Calculated properties

Compound, Symmetry, System, Theory, Result
ZrTaRu, I4mm, "(100) surface, 11.1 Å film", LDA, density of states within about 0.2 eV of the Fermi level 0.803 states/eV per atom
IrB, Pnma, "(010) surface, 7.6 Å film", PBEsol, density of states within about 0.2 eV of the Fermi level 0.242 states/eV per atom
tetragonal CeAu4Zn2, "I4/mmm, No. 139", "(100) surface, 3.5 Å slab", mBEEF, density of states within about 0.2 eV of the Fermi level 0.760 states/eV per atom; spin polarisation near the Fermi level 60.09 %; largest spin moment on one atom 1.224 μB
triclinic Rh2Pd13, "P-1, No. 2", "(001) surface, 7.6 Å slab", HISS, density of states within about 0.2 eV of the Fermi level 0.377 states/eV per atom; spin polarisation near the Fermi level -54.73 %; largest spin moment on one atom 1.814 μB